{"compound": "monoclinic KBa11Ru3OsH24O3F", "space_group": "Pm, monoclinic", "system": "gap: HSE06, wavelength: 193, period: 100, width: 30, height: 135", "method": "Meep, on r2SCAN with the gap of HSE06", "WGP extinction ratio at 193 nm [dB]": 41.5, "TM transmittance of the wire-grid polarizer at 193 nm [%]": 32}
{"compound": "rhombohedral Ba15SrBi8Al8O48", "space_group": "R3m, rhombohedral", "method": "r2SCAN meta-GGA", "net magnetization [Bohr magnetons per atom]": 0.0}